crystal & symmetry & case & method & result \\
\hline
Ga3AlP4 & Pmm2 & -1% uniaxial strain along [001] & DFT (PBE) & cell parameter a 3.907 Å; unit-cell edge length b 7.810 Å; lattice parameter c 5.446 Å; ρ 3.598 g cm⁻³; mean nearest-neighbor separation 2.378 Å; minimum first-shell distance around Al 2.376 Å \\
La2FeAlO6 & R-3 & +3% biaxial strain in the (0001) plane & DFT (PBEsol) & cell parameter a 5.524 Å; lattice parameter c 12.72 Å; ρ 6.765 g cm⁻³; mean nearest-neighbor separation 2.036 Å; minimum first-shell distance around La 2.476 Å; distance from La to its farthest first-shell neighbor 3.048 Å \\
Cu4SnSiO8 & P2/m & +1.5% biaxial strain in the (001) plane & DFT (PBE) & cell parameter a 5.258 Å; unit-cell edge length b 2.978 Å; lattice parameter c 9.806 Å; ρ 5.756 g cm⁻³; mean nearest-neighbor separation 1.908 Å; minimum first-shell distance around Sn 2.053 Å \\
HfZrGe2O8 & I-4 & - & DFT (PBEsol) & cell parameter a 4.860 Å; lattice parameter c 10.50 Å; ρ 7.269 g cm⁻³; mean nearest-neighbor separation 1.839 Å; minimum first-shell distance around Zr 2.135 Å; distance from Zr to its farthest first-shell neighbor 2.257 Å \\
WMo3N4 & Fmm2 & - & DFT (PBEsol) & cell parameter a 5.679 Å; unit-cell edge length b 5.693 Å; lattice parameter c 9.866 Å; ρ 10.99 g cm⁻³; mean nearest-neighbor separation 2.156 Å \\
chromium orthoniobate (CrNbO4) & Cmmm & +2.25% uniaxial strain along [010] & DFT (PBE) & cell parameter a 6.518 Å; unit-cell edge length b 6.779 Å; lattice parameter c 3.035 Å; ρ 5.173 g cm⁻³; mean nearest-neighbor separation 1.993 Å; minimum first-shell distance around Nb 1.989 Å \\
Li2HOCl & Pnma & +1.2% biaxial strain in the (001) plane & DFT (PBEsol) & cell parameter a 9.764 Å; unit-cell edge length b 5.475 Å; lattice parameter c 5.468 Å; ρ 1.508 g cm⁻³; mean nearest-neighbor separation 1.616 Å; minimum first-shell distance around Li 1.927 Å \\
Hf2ZrTi2N5 & I4/mmm & +1.5% biaxial strain in the (001) plane & DFT (PBEsol) & cell parameter a 3.168 Å; lattice parameter c 21.92 Å; ρ 9.266 g cm⁻³; mean nearest-neighbor separation 2.157 Å; minimum first-shell distance around N 2.125 Å; distance from N to its farthest first-shell neighbor 2.289 Å \\
Na6LiAgS4 & C2/m & - & DFT (PBEsol) & cell parameter a 14.04 Å; unit-cell edge length b 6.795 Å; lattice parameter c 6.381 Å; ρ 2.315 g cm⁻³; mean nearest-neighbor separation 2.544 Å; interaxial angle β in the conventional cell 116.1 ° \\
Na4CuPdF8 & P-1 & +1.6% biaxial strain in the (100) plane & r2SCAN meta-GGA & cell parameter a 3.237 Å; unit-cell edge length b 5.840 Å; lattice parameter c 9.443 Å; ρ 3.864 g cm⁻³; mean nearest-neighbor separation 2.035 Å; minimum first-shell distance around Na 2.246 Å \\
KNaNiF4 & Fmm2 & - & DFT (PBE) & cell parameter a 5.675 Å; unit-cell edge length b 5.676 Å; lattice parameter c 12.60 Å; ρ 3.221 g cm⁻³; mean nearest-neighbor separation 2.137 Å; minimum first-shell distance around Ni 1.975 Å \\
molybdenum monoarsenide (MoAs) & I4_1md & +1% biaxial strain in the (001) plane & DFT (PBEsol) & cell parameter a 3.360 Å; lattice parameter c 11.37 Å; ρ 8.841 g cm⁻³; mean nearest-neighbor separation 2.548 Å; minimum first-shell distance around Mo 2.548 Å; distance from Mo to its farthest first-shell neighbor 2.552 Å \\